DFT results

MnRh5Zn6 (Immm) | r²SCAN | states at the Fermi level: 0.28 per eV per atom